Simulation summary

r²SCAN predicts that BaSrNbMoO₆ (space group #129) has a net moment of 0.0 μB/atom.
GGA-PBE gives pentaniobium trisilicide (space group #193) an energy of formation of -0.6 eV/atom. In the lab, Nb5Si3 (tetragonal, I4/mcm) shows a formation enthalpy of -451.9 kJ/mol, or -0.5855 eV/atom (298 K).
GGA-PBE predicts that potassium tetrafluorobromate (space group #140) has a net moment of 0.0 μB/atom.
r²SCAN predicts that Co₂Ni₂PtBe (space group #123) (remark: the magnetic order is undecided) has a largest atomic moment of 2.11 μB, a magnetisation of 0.00 T, a size of the spin polarisation at Fermi level of 0.0 % and a lead of parallel spins over the best other order of -4 meV per magnetic atom.